DFT results

transition-state theory on optB88-vdW//r2SCAN+rVV10 predicts that the reaction W(CO)6 → W(CO)5* + CO at a full inhibitor layer of (dimethylamino)trimethylsilane (bound by SiMe3(NMe2) + H* → SiC3H9* + C2H7N; 2.8 per nm²), less one molecule per cell, on a-SiO2 with a surface OH coverage of 4.1 per nm² (supercell area 1.45 nm², p_gas = 10 Pa) (remark: not checked against measurements; one patch of a glass that a learned potential made; the slab has a lower form; with estimated vibrations) has a log₁₀ of the net reaction rate per surface site (s⁻¹) at 150 °C, side reactions ignored of -11.0, a log₁₀ of the net reaction rate per surface site (s⁻¹) at 250 °C, side reactions ignored of -9.0 and a log₁₀ of the net reaction rate per surface site (s⁻¹) at 350 °C, side reactions ignored of -7.7.